Task: estimate the r²SCAN+rVV10 result for hexagonal PuBr2F (P63/mmc, no. 194).
Answer: density 6.90 g/cm³

Q: What does r²SCAN+U give for NaCeP2O7 (Pnma)?
A: The density is 3.87 g/cm³.

Task: estimate the r²SCAN+U result for monoclinic GeWO4 (C2/c, no. 15).
Answer: density 6.96 g/cm³

Q: What does r2SCAN meta-GGA give for CuPt3O6 (Cmmm) (remark: elastically unstable)?
A: The density is 11.1 g/cm³.

Q: What does r2SCAN meta-GGA give for tetragonal ordered CaMg0.5Zn1.5Si2 (P-4m2, no. 115)?
A: The density is 3.67 g/cm³.

Q: What does r2SCAN meta-GGA give for tetragonal Y2NiPt4Ge3 (P-4m2, no. 115) (remark: elastically unstable)?
A: The density is 11.5 g/cm³.

Q: What does r2SCAN meta-GGA give for Ba2CaMnN4 (Pbca)?
A: The density is 5.01 g/cm³.

Q: What does r2SCAN meta-GGA give for orthorhombic CsNH2SO3 (Pnma, no. 62)?
A: The density is 3.16 g/cm³.

Q: What does r2SCAN meta-GGA give for cubic HfCo4In (F-43m, no. 216)?
A: The density is 10.6 g/cm³.

Q: What does r2SCAN meta-GGA give for Cr3Fe4 (I4/mmm)?
A: The density is 7.37 g/cm³.

Q: What does r²SCAN+U give for trigonal Sr3MnTa2O9 (P-3m1, no. 164)?
A: The density is 6.86 g/cm³.

Task: estimate the r²SCAN+U result for monoclinic La2NiPtO6 (C2/m, no. 12) (remark: elastically unstable).
Answer: density 8.39 g/cm³

Task: estimate the r2SCAN meta-GGA result for tetragonal CeZn2Al2 (I4/mmm, no. 139).
Answer: density 5.62 g/cm³

Task: estimate the r2SCAN meta-GGA result for AlB2-type CaSi2 (P6/mmm).
Answer: density 2.62 g/cm³
In the lab, CaSi2 (hexagonal, R-3m) shows a density of 2.456 g/cm³.

Q: What does r2SCAN meta-GGA give for RhPtCuSn (F-43m) (remark: elastically unstable)?
A: The density is 13.2 g/cm³.

Task: estimate the r²SCAN+rVV10 result for Ag2CdSnSe4 (Pm).
Answer: density 5.72 g/cm³
As measured, Ag2CdSnSe4 (orthorhombic, Cmc21) has a density of 5.821 g/cm³ (calculated from X-ray lattice parameters).